We ran r²SCAN on Y3IrPdAgIn3 (space group P-6) and found that its free-carrier plasma frequency is 3.45 eV, its root-mean-square Fermi velocity is 4.38 ×10⁵ m/s, its interconnect figure of merit ρλ is 21.1 ×10⁻¹⁶ Ω m², its minimum plasma energy ħω_p is 2.67 eV, its maximum Drude plasma frequency is 4.64 eV and its ρλ along the most favorable axis is 12.4 ×10⁻¹⁶ Ω m².
When AuNb2Rh (space group #123) is calculated with r²SCAN, the free-carrier plasma frequency is 5.97 eV, the root-mean-square Fermi velocity is 5.30 ×10⁵ m/s, the interconnect figure of merit ρλ is 7.76 ×10⁻¹⁶ Ω m², the minimum plasma energy ħω_p is 4.96 eV, the maximum Drude plasma frequency is 6.42 eV and the ρλ along the most favorable axis is 6.70 ×10⁻¹⁶ Ω m².
When MoSiTa (space group #189) is calculated with r²SCAN, the free-carrier plasma frequency is 2.34 eV, the root-mean-square Fermi velocity is 3.23 ×10⁵ m/s, the interconnect figure of merit ρλ is 30.5 ×10⁻¹⁶ Ω m², the minimum plasma energy ħω_p is 1.84 eV, the maximum Drude plasma frequency is 3.11 eV and the ρλ along the most favorable axis is 18.8 ×10⁻¹⁶ Ω m².
We ran r²SCAN on Al2Ga2Zn (space group #72) and found that its free-carrier plasma frequency is 6.57 eV, its root-mean-square Fermi velocity is 9.35 ×10⁵ m/s, its interconnect figure of merit ρλ is 11.7 ×10⁻¹⁶ Ω m², its minimum plasma energy ħω_p is 6.00 eV, its maximum Drude plasma frequency is 7.29 eV and its ρλ along the most favorable axis is 9.71 ×10⁻¹⁶ Ω m².
We ran r²SCAN on ZrTi6Bi6 (space group P6/mmm) and found that its free-carrier plasma frequency is 2.80 eV, its root-mean-square Fermi velocity is 3.85 ×10⁵ m/s, its interconnect figure of merit ρλ is 26.0 ×10⁻¹⁶ Ω m², its minimum plasma energy ħω_p is 2.77 eV, its maximum Drude plasma frequency is 2.88 eV and its ρλ along the most favorable axis is 25.5 ×10⁻¹⁶ Ω m².
We ran r²SCAN+rVV10 on CoCrS2 (space group #115) and found that its free-carrier plasma frequency is 1.87 eV, its root-mean-square Fermi velocity is 3.16 ×10⁵ m/s, its interconnect figure of merit ρλ is 44.8 ×10⁻¹⁶ Ω m², its minimum plasma energy ħω_p is 0.04 eV, its maximum Drude plasma frequency is 2.29 eV and its ρλ along the most favorable axis is 29.9 ×10⁻¹⁶ Ω m².
When AuCoV6 (space group #200) is calculated with r²SCAN, the free-carrier plasma frequency is 2.45 eV, the root-mean-square Fermi velocity is 1.65 ×10⁵ m/s, the interconnect figure of merit ρλ is 15.3 ×10⁻¹⁶ Ω m² and the transport spin polarisation is -1 %.
We ran r²SCAN on Bi3Pd8Te (space group #8) and found that its free-carrier plasma frequency is 3.26 eV, its root-mean-square Fermi velocity is 4.09 ×10⁵ m/s, its interconnect figure of merit ρλ is 20.2 ×10⁻¹⁶ Ω m², its minimum plasma energy ħω_p is 2.51 eV, its maximum Drude plasma frequency is 3.65 eV and its ρλ along the most favorable axis is 16.3 ×10⁻¹⁶ Ω m².
We ran r²SCAN on Au2CMn4N (space group #164) and found that its free-carrier plasma frequency is 3.05 eV, its root-mean-square Fermi velocity is 3.70 ×10⁵ m/s, its interconnect figure of merit ρλ is 22.1 ×10⁻¹⁶ Ω m², its minimum plasma energy ħω_p is 2.22 eV, its maximum Drude plasma frequency is 3.39 eV and its ρλ along the most favorable axis is 18.1 ×10⁻¹⁶ Ω m².
We ran r²SCAN on LaMnAl11 (space group C2/m) and found that its free-carrier plasma frequency is 3.98 eV, its root-mean-square Fermi velocity is 5.07 ×10⁵ m/s, its interconnect figure of merit ρλ is 17.2 ×10⁻¹⁶ Ω m², its minimum plasma energy ħω_p is 3.15 eV, its maximum Drude plasma frequency is 4.51 eV and its ρλ along the most favorable axis is 14.1 ×10⁻¹⁶ Ω m².
When CaAu2Al4 (space group Pnma) is calculated with r²SCAN, the free-carrier plasma frequency is 4.24 eV, the root-mean-square Fermi velocity is 6.72 ×10⁵ m/s, the interconnect figure of merit ρλ is 19.5 ×10⁻¹⁶ Ω m², the minimum plasma energy ħω_p is 2.18 eV, the maximum Drude plasma frequency is 5.97 eV and the ρλ along the most favorable axis is 10.2 ×10⁻¹⁶ Ω m².
We ran r²SCAN on AgAl3La2 (space group #69) and found that its free-carrier plasma frequency is 2.74 eV, its root-mean-square Fermi velocity is 3.03 ×10⁵ m/s, its interconnect figure of merit ρλ is 21.8 ×10⁻¹⁶ Ω m², its minimum plasma energy ħω_p is 2.49 eV, its maximum Drude plasma frequency is 2.86 eV and its ρλ along the most favorable axis is 18.3 ×10⁻¹⁶ Ω m².